Within r²SCAN, a Zn atom (bonded to 3 O; to 4 O without the defect; 3.65 Å from the defect) at interstitial H (charge -1; as H on metal; nearest metals Ga at 1.5 Å, Zn at 2.2 Å, Ga at 2.7 Å, Ga at 3.2 Å and Zn at 3.7 Å) in amorphous Ga-Zn oxide (Ga:Zn = 2:1) (remark: not checked against measurements; a learned potential made the glass; usually not the lowest form at this charge; without the cell's charged background, about 0.2 eV higher per unit of positive charge; with the core hole its sign may differ) is found to have a ΔE_B(Zn 1s, initial state) with respect to the pristine-film Zn average of 0.98 eV and a Zn 1s binding energy shift without final-state effects, relative to the same atom in the absence of the defect of 0.08 eV. Within r²SCAN, a Zn atom (bonded to 4 O and 1 H; to 4 O without the defect; 1.83 Å from the defect) at interstitial H (charge -1; as H on metal; nearest metals Zn at 1.5 Å, Zn at 1.8 Å, Zn at 2.1 Å, Zn at 2.7 Å and Zn at 3.1 Å) in amorphous oxide of In and Zn in the atomic ratio 1:3 (remark: not checked against measurements; a learned potential made the glass; usually not the lowest form at this charge; without the cell's charged background, about 0.2 eV higher per unit of positive charge; with the core hole its sign may differ) is found to have a ΔE_B(Zn 1s, initial state) with respect to the pristine-film Zn average of 0.15 eV and a Zn 1s binding energy shift without final-state effects, relative to the same atom in the absence of the defect of -0.06 eV.